First-principles data

compound  system  theory  remark  result
amorphous SiO<sub>2</sub> with 4.1×10¹⁴ OH/cm²  reaction O-H* + O-SiH2I* → (O)2SiH2* + HI (later ligand exchange; following O-H* + SiH2I2 → O-SiH2I* + HI; the grafted Si is bonded to one O of the surface), 1.45 nm² surface cell  transition-state theory on ωB97M-V//r2SCAN+rVV10 with a CCSD(T) cluster correction  r2SCAN+rVV10 missed its lab check on barriers; one patch of a glass that a learned potential made  log10 of the rate coefficient for crossing the barrier, in s⁻¹, at 100 °C -0.6; log10 of the rate coefficient for crossing the barrier, in s⁻¹, at 200 °C 1.8; log10 of the rate coefficient for crossing the barrier, in s⁻¹, at 300 °C 3.4; log10 of the rate coefficient for crossing the barrier, in s⁻¹, at 400 °C 4.5
fully CH<sub>3</sub>-capped Si(111) (1:1 ratio of CH<sub>3</sub> to top-layer Si)  etch step (*Si)3Si(CH3) + HF(g) + H2O(g) → (*Si)2SiF(CH3) + *SiH + H2O(g) (HF breaking the Si-Si back bond, with H2O as the proton's relay), 1.15 nm² surface cell  transition-state theory on HSE06-D3(BJ)//r2SCAN+rVV10 with a ωB97M-V cluster correction  r2SCAN+rVV10 missed its lab check on barriers  log10(k/s⁻¹) for barrier crossing from the adsorbed state at 25 °C -45.5; log10(k/s⁻¹) for barrier crossing from the adsorbed state at 250 °C -21.9; log10(k/s⁻¹) for barrier crossing from the adsorbed state at 600 °C -9.5
otherwise H-passivated Si(001)-2×1 surface  reaction SnH3* → SnH* + H2(g) (elimination from an adsorbed fragment; the group's H leaves with one of its own H atoms) at the two atoms of one dimer (Ge-SnH3 and Ge-H), 2.36 nm² surface cell  transition-state theory on r2SCAN+rVV10  not checked against measurements; a higher saddle may lie on the way; the surface rearranged as it relaxed  log10 of the rate coefficient for crossing the barrier, in s⁻¹, at 400 °C 3.2; log10 of the rate coefficient for crossing the barrier, in s⁻¹, at 600 °C 5.4; log10 of the rate coefficient for crossing the barrier, in s⁻¹, at 800 °C 6.7; log10 of the rate coefficient for crossing the barrier, in s⁻¹, at 1000 °C 7.7